First-principles data

AgCu2 (I4/mmm, No. 139), (1 1 0)-oriented surface, 5.7 Å film | GGA-PBEsol | density of states within about 0.2 eV of the Fermi energy 0.342 states/eV per atom
Ag2CdSnTeS2Se (Cm, No. 8) | PET-OMat-S+D3(BJ) (machine-learned potential) | average volume per atom 27.0 Å³ per atom
Mn2MoWPt2Ni2 (Fmmm, No. 69) | GGA-PBEsol (remark: doubtful) | average volume per atom 12.9 Å³ per atom
SnGe2Si4 (P1, No. 1), As_Sn center (next to 1 Ge, 1 Si and 2 Sn), 1 in 4 | r²SCAN | density of states within about 0.4 eV of the Fermi energy 0.185 states/eV per atom